First-principles data

With hybrid DFT (HSE06), we obtain for Ge$_{\mathrm{Si}}$ in B2 iron monosilicide (site fraction 1/16) an energy of substitution of 1.48 eV.

Calculations on Zn$_4$SiGeO$_8$ (space group I$\bar{4}$) with WC yield a conduction-band effective mass of 0.29 m₀.

Calculations on neutral In$_{\mathrm{i}}$ in indium cobalt antimonide InCoSb (space group F$\bar{4}$3m) (24-atom cell, μ$_i$ = μ$_i$(pure element)) with rev-vdW-DF2 (remark: doubtful: it includes the strain energy of another functional's geometry) yield an E$_{form}$ of 2.87 eV.

Calculations on a thin film exposing the (11$\bar{2}$0) face of TiZnGa intermetallic (~8 Å thick, outermost Ga replaced by Pb) with vdW-DF-cx yield a mean density of states in a window of roughly ±0.2 eV centred on E$_F$ of 0.599 states/eV per atom.

Calculations on the (100) surface of TiV5 (space group Cmmm) (8.6 Å film) with DFT (LDA) yield a WF of 4.38 eV.

Calculations on GeCr$_2$VSe$_6$ (space group R3) with PBEsol+DMFT yield a largest lasting magnetic moment of any d shell in the paramagnetic regime of 3.169 μ_B and a max. instantaneous d moment of 3.409 μ_B.

With DFT (r2SCAN), we obtain for a (100) film of CrB (about 9 Å thick, with W for the outermost Cr) a calculated electronic band gap of 0.00 eV.

With DFT (r2SCAN), we obtain for the (100) surface of ordered In$_{0.8}$Ga$_{0.2}$As (space group I$\bar{4}$) (19.0 Å thin film) a mean nearest-neighbour distance of 2.581 Å, a film thickness measured between the outermost atomic centers of 17.69 Å and a shortest nearest-neighbor distance of 2.461 Å.